{"compound": "adsorbate-free W (110) facet", "system": "surface W atom (bonded to 10 W, and to N of the adsorbate; 0.1 Å above the adsorbate-free surface's top heavy atom; one of 2 alike) beside the adsorbed product of the step NH3 → NH2* + H* (NH3 dissociates at a bond to H), θ = 0.88 nm⁻²", "method": "PBEsol ΔSCF on r2SCAN+rVV10 geometries", "remark": "its lab check passed, but had no case like this; the product may have lower forms", "core-level W 4f7/2 binding energy (from the Fermi level, calibrated to one measured line) [eV]": 31.31, "core-level W 4f7/2 binding-energy shift (relative to the substrate's own line) [eV]": -0.08}